{"formula": "monoclinic HfO2", "sg": "P2_1/c", "case": "Lu–Zr complex (Lu_Hf–Zr_Hf), defect charge of -1", "xc": "DFT-r2SCAN", "remark": "such values missed their lab check", "O 1s initial-state CLS (binding-energy scale, perfect-crystal reference) of one atom at a distance of 0.7 Å from the defect centre [eV]": -0.49, "O 1s initial-state CLS (binding-energy scale, perfect-crystal reference) of one atom at a distance of 2.4 Å from the defect centre [eV]": -0.44, "O 1s binding energy shift from the defect-free crystal in the initial-state approximation, for one atom 2.5 Å from the defect centre (lower value of 2 site types at this distance) [eV]": -0.48, "initial-state O 1s core-level binding energy shift relative to the pristine crystal for an atom 2.5 Å from the defect center (higher value of 2 inequivalent site types at that distance) [eV]": -0.18, "initial-state E_B(defective) − E_B(pristine) for O 1s, averaged over 2 atoms 2.9 Å from the defect center [eV]": -0.16, "O 1s binding energy shift from the defect-free crystal in the initial-state approximation, for one atom 3.0 Å from the defect centre (lower value of 2 site types at this distance) [eV]": -0.39}
{"formula": "alpha-Al2O3", "sg": "R-3c", "case": "La on Al's site next to interstitial O, charge 0", "xc": "DFT-r2SCAN", "remark": "such values missed their lab check", "O 1s initial-state CLS (binding-energy scale, perfect-crystal reference) of one atom at a distance of 1.2 Å from the defect centre [eV]": 0.93, "O 1s initial-state CLS (binding-energy scale, perfect-crystal reference) of one atom at a distance of 1.7 Å from the defect centre [eV]": 1.77, "O 1s initial-state CLS (binding-energy scale, perfect-crystal reference) of one atom at a distance of 1.9 Å from the defect centre [eV]": -0.59, "O 1s initial-state CLS (binding-energy scale, perfect-crystal reference) of one atom at a distance of 2.2 Å from the defect centre [eV]": -0.43, "O 1s initial-state CLS (binding-energy scale, perfect-crystal reference) of one atom at a distance of 2.5 Å from the defect centre [eV]": -0.44, "O 1s initial-state CLS (binding-energy scale, perfect-crystal reference) of one atom at a distance of 2.6 Å from the defect centre [eV]": 0.09}